DFT results

[LDA] rutile-phase TiO2 containing 2 Ga in place of Ti and 1 vacant O site per 8 formula units, fully strained single-domain (101) epilayer on MoO2, lowest-energy configuration sampled, SG P1, axes as in ideal rutile, at 0 K and constant strain (remark: the same calculation in r2SCAN+rVV10 missed its lab check; for one orientation of the dopants; r2SCAN+rVV10 missed a lab check of how strain shifts anatase's soft mode; undoped rutile TiO2 comes out much too soft): field-induced polarization perpendicular to the film at 1 MV/cm, for the softer field polarity = 4.58 μC/cm2, out-of-plane energy storage density at 1 MV/cm (softer polarity) = 2.31 J/cm³
[r2SCAN+rVV10 with PBEsol's Born charges and ε∞] rutile-phase TiO2 containing 2 Ga in place of Ti and 1 vacant O site per 8 formula units, lowest-energy configuration found, (110) film epitaxially strained to RuO2, space group P1, ideal rutile axes with a ≤ b, single domain at 0 K and constant strain (remark: this method missed its lab check; for one orientation of the dopants; the cell is polar, so this may be a frozen ferroelectric's response; r2SCAN+rVV10 missed a lab check of how strain shifts anatase's soft mode; undoped rutile TiO2 comes out much too soft): field-induced polarization perpendicular to the film at 1 MV/cm, for the softer field polarity = 10.35 μC/cm2, out-of-plane energy storage density at 1 MV/cm (softer polarity) = 5.95 J/cm³
[GGA-PBEsol] rutile TiO2 with 1 Al for Ti and 1 Ta for Ti in 8 formula units, lowest arrangement found, (110) film clamped to the lattice of IrO2, space group Cm, the ideal rutile cell's axes a ≤ b, single domain at 0 K and fixed strain (remark: the same calculation in r2SCAN+rVV10 missed its lab check; for one orientation of the dopants; the cell is polar, so this may be a frozen ferroelectric's response; r2SCAN+rVV10 missed a lab check of how strain shifts anatase's soft mode; undoped rutile TiO2 comes out much too soft): field-induced polarization perpendicular to the film at 1 MV/cm, for the softer field polarity = 9.13 μC/cm2, out-of-plane energy storage density at 1 MV/cm (softer polarity) = 4.91 J/cm³
[GGA-PBEsol] Zr-substituted rutile TiO2 (1 Zr_Ti per 8-f.u. cell), (110) film with the in-plane lattice parameters of IrO2, Cm symmetry, ideal rutile axes ordered a ≤ b, one domain, cell shape and volume fixed, 0 K (remark: the same calculation in r2SCAN+rVV10 missed its lab check; for one orientation of the dopants; seems to include a switch that may be irreversible; the cell is polar, so this may be a frozen ferroelectric's response; its symmetry isn't settled; r2SCAN+rVV10 missed a lab check of how strain shifts anatase's soft mode; undoped rutile TiO2 comes out much too soft): field-induced polarization perpendicular to the film at 1 MV/cm, for the softer field polarity = 21.18 μC/cm2, out-of-plane energy storage density at 1 MV/cm (softer polarity) = 7.30 J/cm³
[GGA-PBEsol] Hf-substituted rutile TiO2 (1 Hf_Ti per 8-f.u. cell), (110) film clamped to the lattice of SnO2, space group P1, the ideal rutile cell's axes a ≤ b, single domain at 0 K and fixed strain (remark: the same calculation in r2SCAN+rVV10 missed its lab check; functionals give different space groups; for one orientation of the dopants; seems to include a switch that may be irreversible; the cell is polar, so this may be a frozen ferroelectric's response; r2SCAN+rVV10 missed a lab check of how strain shifts anatase's soft mode; undoped rutile TiO2 comes out much too soft): field-induced polarization perpendicular to the film at 1 MV/cm, for the softer field polarity = 9.58 μC/cm2, out-of-plane energy storage density at 1 MV/cm (softer polarity) = 2.80 J/cm³
[r2SCAN+rVV10 with PBEsol's Born charges and ε∞] rutile TiO2 with 1 Sn for Ti in 8 formula units, (101) film clamped to the lattice of MoO2, space group P1, the ideal rutile cell's axes, single domain at 0 K and fixed strain (remark: this method missed its lab check; for one orientation of the dopants; the cell is polar, so this may be a frozen ferroelectric's response; r2SCAN+rVV10 missed a lab check of how strain shifts anatase's soft mode; undoped rutile TiO2 comes out much too soft): field-induced polarization perpendicular to the film at 1 MV/cm, for the softer field polarity = 10.79 μC/cm2, out-of-plane energy storage density at 1 MV/cm (softer polarity) = 5.42 J/cm³
[GGA-PBEsol] perovskite cell of 4 SrTiO3 units with 3 of its strontium atoms replaced by barium, lowest arrangement found, (111) film at 0% biaxial strain, space group Pm, pseudocubic axes a ≤ b ≤ c, single domain at 0 K and fixed strain (remark: the same calculation in r2SCAN+rVV10 missed its lab check; for one orientation of the dopants; seems to include a switch that may be irreversible; the cell is polar, so this may be a frozen ferroelectric's response; r2SCAN+rVV10 missed a lab check of how strain shifts anatase's soft mode; omits the quantum motion that keeps real SrTiO3 non-polar): field-induced polarization perpendicular to the film at 1 MV/cm, for the softer field polarity = 24.96 μC/cm2, out-of-plane energy storage density at 1 MV/cm (softer polarity) = 4.13 J/cm³
[r2SCAN+rVV10 with PBEsol's Born charges and ε∞] Be-substituted rocksalt MgO (1 Be_Mg per 16-f.u. cell), (001) film at -1% biaxial strain, space group Cm, pseudocubic axes a ≤ b, single domain at 0 K and fixed strain (remark: not checked against measurements; r2SCAN+rVV10 missed a lab check of how strain shifts anatase's soft mode; r2SCAN+rVV10 misses the rise in permittivity seen in real (Be,Mg)O films): field-induced polarization perpendicular to the film at 1 MV/cm, for the softer field polarity = 0.86 μC/cm2, out-of-plane energy storage density at 1 MV/cm (softer polarity) = 0.43 J/cm³
[r2SCAN+rVV10 with PBEsol's Born charges and ε∞] perovskite cell of 8 SrTiO3 units with 4 of its strontium atoms replaced by calcium, one quasi-random cell, (110) film clamped to the lattice of SrRuO3, space group P1, pseudocubic axes a ≤ b, single domain at 0 K and fixed strain (remark: this method missed its lab check; the perovskite cell's tilts and polarity may come from its cation order; functionals give different space groups; for one orientation of the dopants; the cell is polar, so this may be a frozen ferroelectric's response; r2SCAN+rVV10 missed a lab check of how strain shifts anatase's soft mode; omits the quantum motion that keeps real SrTiO3 non-polar): field-induced polarization perpendicular to the film at 1 MV/cm, for the softer field polarity = 12.88 μC/cm2, out-of-plane energy storage density at 1 MV/cm (softer polarity) = 6.17 J/cm³
[GGA-PBEsol] (Al, F) co-doped rutile TiO2 with 1 Al replacing Ti and 1 F replacing O in 8 formula units, most energetically favorable configuration examined, (110) film with -2% biaxial misfit strain, symmetry Cm, ideal rutile parent-cell axes a ≤ b, constant-strain monodomain response at 0 K (remark: the same calculation in r2SCAN+rVV10 missed its lab check; the field probably drives it into or near another form; the cell is polar, so this may be a frozen ferroelectric's response; r2SCAN+rVV10 missed a lab check of how strain shifts anatase's soft mode; undoped rutile TiO2 comes out much too soft): field-induced polarization perpendicular to the film at 1 MV/cm, for the softer field polarity = 11.04 μC/cm2, out-of-plane energy storage density at 1 MV/cm (softer polarity) = 6.25 J/cm³
[r2SCAN+rVV10 with PBEsol's Born charges and ε∞] perovskite SrTiO3 with 1 Zr for Ti in 4 formula units, (001) film at -1% biaxial strain, space group P1, pseudocubic axes a ≤ b, single domain at 0 K and fixed strain (remark: this method missed its lab check; for one orientation of the dopants; the cell is polar, so this may be a frozen ferroelectric's response; r2SCAN+rVV10 missed a lab check of how strain shifts anatase's soft mode; omits the quantum motion that keeps real SrTiO3 non-polar): field-induced polarization perpendicular to the film at 1 MV/cm, for the softer field polarity = 3.91 μC/cm2, out-of-plane energy storage density at 1 MV/cm (softer polarity) = 2.00 J/cm³
[r2SCAN+rVV10 with PBEsol's Born charges and ε∞] perovskite-structured SrTiO3, (001) film clamped to the lattice of SrRuO3, space group Cc, pseudocubic axes a ≤ b, single domain at 0 K and fixed strain (remark: this method missed its lab check; functionals disagree on how polar it is; the cell is polar, so this may be a frozen ferroelectric's response; its symmetry isn't settled; r2SCAN+rVV10 missed a lab check of how strain shifts anatase's soft mode; omits the quantum motion that keeps real SrTiO3 non-polar): field-induced polarization perpendicular to the film at 1 MV/cm, for the softer field polarity = 20.81 μC/cm2, out-of-plane energy storage density at 1 MV/cm (softer polarity) = 6.14 J/cm³
[LDA] perovskite cell of 4 SrTiO3 units with 1 of its titanium atoms replaced by hafnium, film orientation: (001), biaxial strain: -3%, space group: P4, axes: pseudocubic with a ≤ b, single domain, temperature: 0 K, fixed strain (remark: the same calculation in r2SCAN+rVV10 missed its lab check; for one orientation of the dopants; the cell is polar, so this may be a frozen ferroelectric's response; r2SCAN+rVV10 missed a lab check of how strain shifts anatase's soft mode; omits the quantum motion that keeps real SrTiO3 non-polar): field-induced polarization perpendicular to the film at 1 MV/cm, for the softer field polarity = 3.58 μC/cm2, out-of-plane energy storage density at 1 MV/cm (softer polarity) = 1.80 J/cm³
[GGA-PBEsol] rutile-phase TiO2 containing 2 Al in place of Ti and 1 vacant O site per 16 formula units, lowest arrangement found, (101) film strained 50% of the way to the lattice of MoO2, space group P1, the ideal rutile cell's axes, single domain at 0 K and fixed strain (remark: the same calculation in r2SCAN+rVV10 missed its lab check; the rutile cell can't hold a distortion that may lower it; for one orientation of the dopants; seems to include a switch that may be irreversible; the cell is polar, so this may be a frozen ferroelectric's response; r2SCAN+rVV10 missed a lab check of how strain shifts anatase's soft mode; undoped rutile TiO2 comes out much too soft): field-induced polarization perpendicular to the film at 1 MV/cm, for the softer field polarity = 33.66 μC/cm2, out-of-plane energy storage density at 1 MV/cm (softer polarity) = 5.00 J/cm³
[LDA] rutile-phase TiO2 containing 2 Al in place of Ti and 1 vacant O site per 8 formula units, lowest arrangement found, (110) film strained 50% of the way to the lattice of MoO2, space group Cm, the ideal rutile cell's axes a ≤ b, single domain at 0 K and fixed strain (remark: the same calculation in r2SCAN+rVV10 missed its lab check; the field probably drives it into or near another form; the cell is polar, so this may be a frozen ferroelectric's response; r2SCAN+rVV10 missed a lab check of how strain shifts anatase's soft mode; undoped rutile TiO2 comes out much too soft): field-induced polarization perpendicular to the film at 1 MV/cm, for the softer field polarity = 19.42 μC/cm2, out-of-plane energy storage density at 1 MV/cm (softer polarity) = 12.23 J/cm³
[LDA] rutile-phase TiO2 containing 2 Al in place of Ti and 1 vacant O site per 16 formula units, most stable of the configurations considered, (110) layer coherent with RuO2, sp. gr. Cm, a ≤ b (ideal rutile axes), single domain at 0 K, cell shape and volume fixed (remark: the same calculation in r2SCAN+rVV10 missed its lab check; the rutile cell can't hold a distortion that may lower it; for one orientation of the dopants; the cell is polar, so this may be a frozen ferroelectric's response; r2SCAN+rVV10 missed a lab check of how strain shifts anatase's soft mode; undoped rutile TiO2 comes out much too soft): field-induced polarization perpendicular to the film at 1 MV/cm, for the softer field polarity = 5.49 μC/cm2, out-of-plane energy storage density at 1 MV/cm (softer polarity) = 2.76 J/cm³